First-principles data

At the HSEsol level, W2MoSi6(001) (space group C222, no. 21) (6.6-Å-thick slab) shows a WF of 4.43 eV.